We ran HSE06 hybrid DFT on Cs4BeBi2 (R-3m) and found that its calculated lowest direct bandgap is 1.319 eV.
We ran r2SCAN meta-GGA on Fe6AlGaSi4 (I4/mmm) and found that its lattice parameter a is 3.895 Å, its lattice parameter c is 16.72 Å, its volumetric mass density is 7.122 g/cc, its average nearest-neighbor distance ⟨dNN⟩ is 2.362 Å, its shortest Ga–neighbor distance in the first coordination shell is 2.467 Å and its d_max from Ga to its first coordination shell is 2.802 Å.
When ScAgZnAl (F-43m) is calculated with rSCAN, the E_f is -0.35 eV atom⁻¹.
We ran r2SCAN meta-GGA on YAgTeSe (Cmm2) and found that its volume is 27.1 Å³ per atom.